[GGA-PBEsol] C40 CrSi2 (No. 180), (0001) surface, treated as non-magnetic: vacuum work function = 4.32 eV [measured: CrSi2 (P6222): work function = 3.9 eV (approximate mid-value of reported values)]
[r2SCAN meta-GGA] Ni7Sn8 (No. 10), (015) surface, treated as non-magnetic: vacuum work function = 4.49 eV
[r2SCAN meta-GGA] HfZr2N (Cmc21), (010) surface: vacuum work function = 3.39 eV
[r2SCAN meta-GGA] Y2Ni2Ga (No. 71), (001) surface, treated as non-magnetic: vacuum work function = 2.40 eV
[r2SCAN meta-GGA] Er3Co2Ge4 (No. 12), (31-1) surface: vacuum work function = 3.88 eV
[r2SCAN meta-GGA] Fe8Co2Si (No. 12), (310) surface: vacuum work function = 4.01 eV
[r2SCAN meta-GGA] VPd3 (No. 221), (221) surface: vacuum work function = 4.49 eV
[r2SCAN meta-GGA] Sc2BiSe (No. 166), (10-14) surface: vacuum work function = 3.54 eV
[r2SCAN meta-GGA] Mg3Ir2P2 (C2/m), (100) surface: vacuum work function = 4.32 eV
[r2SCAN meta-GGA] Ti3C2P (No. 194), (10-12) surface: vacuum work function = 3.46 eV
[r2SCAN meta-GGA] ScNi2Ge (No. 194), (10-13) surface, treated as non-magnetic: vacuum work function = 3.94 eV
[r2SCAN meta-GGA] Mn3FeS6 (No. 148), (11-20) surface: vacuum work function = 5.83 eV